According to r²SCAN+D3(BJ), a neutral sulfur-on-tellurium antisite in trigonal Pt1 S1 Te1 (P-3m1, trigonal) (simulation box of 24 atoms) has a mean outward displacement of first-shell atoms from the defect site of -0.069 Å and a maximum host-atom displacement of 0.169 Å.
At the PBEsol level, a tantalum-on-hafnium substitution in a sheet of Hf1 S1 Te3 W1 (doped with 25% tantalum) shows a DOS near EF (about ±0.4 eV) of 0.524 states/eV per atom.
At the r2SCAN level, orthorhombic Au2 Ge1 K2 Se4(010) (Fddd, orthorhombic) (14.0 Å thin film) shows a computed direct band gap of 1.788 eV.
According to LDA, monoclinic Al1 Cu3 In2 O6(010) (C2/m, monoclinic) (4.8 Å thin film) has a valence band maximum below the vacuum level of 4.7 eV.
At the B3LYP level, the (001) surface of wulfenite (PbMoO4) (I41/a) (9.0 Å film) shows a computed band gap Eg of 4.1 eV.
According to MACE-MPA-0 (machine-learned potential), a neutral oxygen interstitial defect in tetragonal Cu2 Hf1 Sb4 Sr1 (P4mm, tetragonal) (pure-element reservoirs, 32-atom supercell) has an E_form of -2.4 eV.
According to r2SCAN, monoclinic As1 B2 N1(010) (C2/m, monoclinic) (6.6 Å thin film) (remark: doubtful: it includes the strain energy of another functional's geometry) has a surface energy of 0.4 J m⁻².
At the HSE06 level, a (111) film of Cs2GeCl6 (about 11 Å thick) shows a CBM depth below vacuum of 3.8 eV.